DFT results

| Formula | Theory | Remark | Energy change of the surface reaction, each species adsorbed on its own [eV] |
|---|---|---|---|
| the reaction CCCHO* + O* → CCCO* + OH* on Ru(10-15) | RPBE//rev-vdW-DF2 | not checked against measurements | 0.11 |